First-principles data

compound & symmetry & system & method & remark & result \\
\hline
tetragonal CaRhAsF & P4/nmm, No. 129 & - & HSE12 & - & density of states within about 0.4 eV of the Fermi energy 0.344 states/eV per atom \\
Hf3AlN & Cmcm & Pb substituting for Al, 1 in 6 & DFT-PBEsol & - & density of states within about 0.4 eV of the Fermi energy 0.485 states/eV per atom \\
tetragonal MgScPd$_6$ & P4/mmm, No. 123 & neutral Sc-on-Mg antisite (ScMg), calculated in a cell of 32 atoms & DFT-HSE06 & - & density of states within about 0.4 eV of the Fermi energy 0.536 states/eV per atom \\
Fe2CoGa & P4/mmm & Si substituting for Ga, 1 in 8 & DFT-r2SCAN & - & density of states within about 0.4 eV of the Fermi energy 0.536 states/eV per atom; spin polarization ratio near the Fermi energy -33.17 %; total magnetic moment per cell 55.24 μB; largest atomic spin magnetic moment 2.800 μB \\
orthorhombic Ta$_5$Nb$_3$N$_8$ & Amm2, No. 38 & - & optB88-vdW & - & density of states within about 0.4 eV of the Fermi energy 0.182 states/eV per atom \\
hexagonal ZrNi$_2$Sb & P6$_3$/mmc, No. 194 & - & BLYP & - & density of states within about 0.4 eV of the Fermi energy 0.628 states/eV per atom \\
orthorhombic Ga$_4$NPAs$_2$ & Pmm2, No. 25 & Sb on the N site (SbN), on 1 of 4 sublattice sites & HISS & doubtful: the average over energy may be far from the value at the Fermi level itself, and can even change the other way & density of states within about 0.4 eV of the Fermi energy 0.003 states/eV per atom \\
tetragonal ScTi$_2$Ir$_9$ & P4/mmm, No. 123 & Ag on the Ir site (AgIr) (site 1 of 4), 5.56% Ag substitution & TM & - & density of states within about 0.4 eV of the Fermi energy 0.809 states/eV per atom \\
cubic Y$_2$Pd$_6$B & Fm-3m, No. 225 & neutral Y vacancy (VY), calculated in a cell of 36 atoms & DFT-r2SCAN & - & density of states within about 0.4 eV of the Fermi energy 0.379 states/eV per atom \\
trigonal CrMoCN & P-3m1, No. 164 & neutral N self-interstitial (N$_{\mathrm{i}}$), calculated in a cell of 32 atoms & DFT-PBEsol & - & density of states within about 0.4 eV of the Fermi energy 0.367 states/eV per atom \\
tetragonal Sc$_2$RuZn$_2$ & I4/mmm, No. 139 & Mg on the Zn site (MgZn), on 1 of 10 sublattice sites & DFT-HSE06 & - & density of states within about 0.4 eV of the Fermi energy 0.263 states/eV per atom \\
cubic LiBa$_4$Ru$_3$O$_{12}$ & Im-3m, No. 229 & - & v2-sregTM & not the ground state & density of states within about 0.4 eV of the Fermi energy 0.496 states/eV per atom; spin polarization ratio near the Fermi energy 51.33 %; largest atomic spin magnetic moment 0.618 μB \\